Simulation summary

r2SCAN+rVV10 predicts that an isolated Cu adatom on Au(111) under 1.5% biaxial compressive strain has a shortest adatom–Au bond length at the global-minimum site of 2.50 Å, an elevation above the unadsorbed surface's outermost atom at the energetically lowest site of 1.83 Å, a Bader charge at the lowest-energy site of 0.32 e, a magnitude of the adatom's Hirshfeld magnetic moment (spin only) at the lowest-energy site of 0.00 μB and an E(hcp) − E(fcc) of 0.020 eV.